Calculated properties

Compound & Space group & Method & Lowest zone-center optical phonon frequency (negative if imaginary) [cm⁻¹] \\
\hline
monoclinic In$_4$AlNAs$_4$ & Cm, no. 8 & SevenNet-l3i5 (machine-learned potential) & 29.49 \\